AgMn2GaTe4 in I-42m
functional: r2SCAN meta-GGA
calculated direct gap Eg,dir: 1.697 eV

AlWS₄ in Cmmm, +3.6% shear strain between [100] and [001]
functional: MACE-MPA-0 (machine-learned potential)
E_strained − E_unstrained: 4.287 meV atom⁻¹
shear component of the stress tensor: 1.988 GPa

ordered Sn₀.₂₅Si₀.₁₂₅Ge₀.₆₂₅ in Cm, +3% biaxial strain in the (001) plane
functional: vdW-DF2
remark: without LO-TO splitting
highest optical phonon frequency at Γ: 297 1/cm

InKS in Pnma
functional: SCAN+rVV10
remark: doubtful: it includes the strain energy of another functional's geometry
formation energy from the elements: -0.74 eV per atom